DFT results

LDA predicts that rocksalt ZrN (space group Fm-3m) has a DOS near E_F (about ±0.4 eV) of 0.320 states/eV per atom.